- (La2O3)0.295(HfO2)0.485(Al2O3)0.22 glass: r²SCAN with HSE06's shift (remark: a learned potential made the glass) calculated Tauc gap 5.70 eV, refractive index at 633 nm 1.963
- Ge23Sb18Te48Se11 glass: r²SCAN with HSE06's shift (remark: a learned potential made the glass) refractive index at 1550 nm 4.356
- Si0.88Al0.12O0.292N1.099 glass: r²SCAN+rVV10 (remark: a learned potential made the glass) density 3.040 g/cm³, Young's modulus 239 GPa, mean coordination of the cations 4.02, mean bond length 1.740 Å, formation energy -1.45 eV/atom
- Mg0.48Si0.44Ti0.08O1.163N0.238 glass: HSE06 hybrid DFT (remark: a learned potential made the glass) calculated gap with tail states 3.74 eV
- (ZrO2)0.608(SiO2)0.287(Nb2O5)0.105 glass: r²SCAN+rVV10 (remark: a learned potential made the glass) density 4.475 g/cm³, Young's modulus 105 GPa, mean coordination of the cations 5.59, mean bond length 2.009 Å, formation energy -3.29 eV/atom
- Hf0.63Zr0.16Sc0.14Y0.07O1.548N0.231 glass: r²SCAN+rVV10 (remark: a learned potential made the glass) density 7.862 g/cm³, Young's modulus 135 GPa, mean coordination of the cations 6.17, mean bond length 2.133 Å, formation energy -3.45 eV/atom
- (ZnO)0.591(SnO2)0.333(Ga2O3)0.048(In2O3)0.027 glass: r²SCAN with HSE06's shift (remark: a learned potential made the glass) refractive index at 633 nm 2.056
- amorphous La41Zr39Sr20 oxide: r2SCAN meta-GGA (remark: a learned potential made the glass) static dielectric constant 22.6